Calculated properties

compound	symmetry	system	theory	result
ClCrO	-	sheet, -1% uniaxial strain in its plane, at right angles to a shortest lattice vector	DFT-r2SCAN	lattice constant a 3.196 Å; b 3.829 Å; mean nearest-neighbour (NN) spacing 2.085 Å; geometric thickness (center to center of the outermost atoms) 5.083 Å; min. Cl–1NN distance 2.326 Å; longest Cl bond length in the first coordination shell 2.326 Å
Cd₂Cu₄GeS₈Si	Amm2	on the lattice of Cu4Zn2SiGeS8	DFT-PBEsol	directional harmonic mean hole mass ⟨1/mh*⟩⁻¹ 0.398 mₑ
hexagonal HgO	-	+1.5% biaxial strain in the (10-10) plane	r2SCAN+D3(BJ)	electron band mass 2.00 mₑ
LiNi5	R32	-	MACE-MPA-0 (machine-learned potential)	arithmetic mean of the Voigt and Reuss shear moduli 63.87 GPa; Young's modulus E in the Hill approximation 167.8 GPa; relative energy E_rel (reference: P6̄2m structure) -11.00 meV per atom; Poisson's ratio (Voigt–Reuss–Hill average) 0.313; polycrystalline longitudinal elastic wave velocity vl 5.563 km s⁻¹; transverse acoustic velocity vT in polycrystalline form 2.900 km s⁻¹